Computed values

HSE run on baddeleyite (ZrO2), Ta–Y defect pair (Ta_Zr–Y_Zr), charge -1, spin 1/2, about C1 symmetry, nucleus: O with 1 Ta at 2.03 Å and 2 Zr at 2.09 to 2.15 Å, 2.03 Å from the atom with the most spin finished: principal ¹⁷O hyperfine value (smallest in size) = -1.32 MHz, principal ¹⁷O hyperfine value (middle in size) = 6.00 MHz, principal ¹⁷O hyperfine value (largest in size) = 8.06 MHz, core-polarization part of the isotropic ¹⁷O hyperfine coupling = 0.19 MHz
HSE run on baddeleyite-type HfO2, Lu–Cu defect pair (Lu_Hf–Cu_i), charge -1, spin 1/2, about C1 symmetry, nucleus: O with 4 Hf at 2.08 to 2.30 Å and 1 Cu at 2.22 Å, 2.22 Å from the atom with the most spin (remark: this charge is never the stable one) finished: principal ¹⁷O hyperfine value (smallest in size) = -40.1 MHz, principal ¹⁷O hyperfine value (middle in size) = -40.3 MHz, principal ¹⁷O hyperfine value (largest in size) = -70.2 MHz, core-polarization part of the isotropic ¹⁷O hyperfine coupling = 7.40 MHz
HSE run on theta-Al2O3 (C2/m), oxygen divacancy (V_O–V_O), charge +1, spin 1/2, on the O site with 3 Al at a mean 1.83 Å and the O site with 3 Al at a mean 1.79 Å, about C1 symmetry, nucleus: O with 3 Al at 1.76 to 1.84 Å, 3.47 Å from the atom with the most spin (remark: this charge is never the stable one) finished: principal ¹⁷O hyperfine value (smallest in size) = -13.2 MHz, principal ¹⁷O hyperfine value (middle in size) = -13.2 MHz, principal ¹⁷O hyperfine value (largest in size) = -20.8 MHz, core-polarization part of the isotropic ¹⁷O hyperfine coupling = 1.68 MHz
HSE run on ordered Hf0.5Zr0.5O2 (Pc), Sc–H defect pair (Sc_Hf–H_i), polar orthorhombic phase, Hf and Zr in alternate (001) planes, charge +1, spin 1/2, about C1 symmetry, nucleus: O with 1 Hf at 2.03 Å, 1 Sc at 2.11 Å and 1 Zr at 2.16 Å, 2.65 Å from the atom with the most spin finished: principal ¹⁷O hyperfine value (smallest in size) = 0.30 MHz, principal ¹⁷O hyperfine value (middle in size) = 0.54 MHz, principal ¹⁷O hyperfine value (largest in size) = -27.7 MHz, core-polarization part of the isotropic ¹⁷O hyperfine coupling = 7.79 MHz